r²SCAN gives LiMoF4 (space group P-1) a formation energy from the elements of -2.80 eV per atom.